Calculated properties

wurtzite AlN (P63mc), Zn on Al's site next to a vacancy of N, net spin 1 μB at charge -1 and 0 μB at charge -2 | r2SCAN (remark: a lower electronic state was found; one charge would lose its carrier to a band; such values missed their lab check) | spectral width of the emission at T = 0 K (h⁺ capture, initial q = -2): 0.51 eV